First-principles data

formula	symmetry	case	functional	remark	result
(11-20)-oriented Ru surface	-	5.4 Å thick	DFT (PBE)	-	near-Fermi-level density of states (DOS, window half-width ≈ 0.2 eV) 1.636 states/eV per atom
(1 0 0)-oriented Ti₃MoN₂ surface	Imm2, No. 44	8.3 Å thick	DFT (PBEsol)	-	near-Fermi-level density of states (DOS, window half-width ≈ 0.2 eV) 0.753 states/eV per atom
(0 0 1)-oriented FeB-type HfSi surface	-	13.1 Å thick	revPBE	-	near-Fermi-level density of states (DOS, window half-width ≈ 0.2 eV) 0.597 states/eV per atom
(1 0 0)-oriented NiBiP surface	Pca2₁, No. 29	12.0 Å thick	DFT (PBEsol)	-	near-Fermi-level density of states (DOS, window half-width ≈ 0.2 eV) 0.392 states/eV per atom
D022 TaPd₃	I4/mmm, No. 139	-	r²SCAN+rVV10	-	near-Fermi-level density of states (DOS, window half-width ≈ 0.2 eV) 0.348 states/eV per atom; average electron speed at the Fermi level 5.495 10⁵ m/s
(10-10)-oriented MoN surface	P6₃/mmc, No. 194	7.4 Å thick	DFT (PBEsol)	-	near-Fermi-level density of states (DOS, window half-width ≈ 0.2 eV) 0.607 states/eV per atom
(1 0 0)-oriented ScTaB₂ surface	Pmn2₁, No. 31	9.4 Å thick	DFT (PBEsol)	-	near-Fermi-level density of states (DOS, window half-width ≈ 0.2 eV) 0.547 states/eV per atom
(0 0 1)-oriented In surface	Im-3m, No. 229	11.2 Å thick	DFT (PBE)	doubtful: the k-mesh, or the interpolation on it, may be too coarse	near-Fermi-level density of states (DOS, window half-width ≈ 0.2 eV) 0.494 states/eV per atom
CuSnO₂	P4mm, No. 99	nanosheet, layer count 2	RPBE+D3	doubtful	near-Fermi-level density of states (DOS, window half-width ≈ 0.2 eV) 0.288 states/eV per atom
(1 0 0)-oriented Ti₃MoSi₂C₆ surface	C2, No. 5	4.8 Å thick	r²SCAN+D3(BJ)-ATM	-	near-Fermi-level density of states (DOS, window half-width ≈ 0.2 eV) 0.268 states/eV per atom
NbSTe	R3m, No. 160	-	PBE+D3(BJ)	-	near-Fermi-level density of states (DOS, window half-width ≈ 0.2 eV) 1.051 states/eV per atom; average electron speed at the Fermi level 2.079 10⁵ m/s
TiVCo2Si2	Pmn21	(100) surface, 5.4 Å film	DFT-LDA	-	near-Fermi-level density of states (DOS, window half-width ≈ 0.2 eV) 1.151 states/eV per atom